crystal, space group, system, measured, theory, remark, calculated band gap [eV]
double perovskite Ba2LuNbO6, -, -, -, an optimally tuned hybrid with spin-orbit coupling, -, 5.01
Be2PdS3, P42/mmc, -, -, HSE06, -, 2.49
Na3LaBr6, P21/c, -, -, HSE06, -, 3.99
ordered Sr0.5Ca0.5CO3, R-3, -, -, DD-r²SCANH with spin-orbit coupling, -, 9.27
Fe2Cr3S6, P31m, -, -, PBE, -, 0.00
Rb3ZnP2H, Cm, start: HSE06, -, GW (G0W0@HSE06), -, 2.44
TiFe6Si3, R3m, -, -, r²SCAN, -, 0.00
SrFe2N3, P21/c, -, -, r²SCAN, -, 0.20
ErHTe, P-6m2, -, -, GW (G0W0@r²SCAN), 4f levels left out, 2.59
Tl2Ba2Se3, R-3m, -, -, HSE06, -, 2.27
BaYO(BO3), P-6m2, -, -, r²SCAN, -, 4.59
NiF2 (nickel fluoride), R-3m, -, NiF2 (P42/mnm): band gap = 9.0 eV, r²SCAN+rVV10, -, 3.14
TlAuI2, C2/m, -, -, HSE06, -, 3.42
Rb3Pd2PtF9, P-3m1, -, -, r²SCAN, -, 1.17
NiPS, C2/c, -, -, HSE06, -, 2.15
BaMg2Sb2, I4/mmm, -, -, HSE06, -, 0.91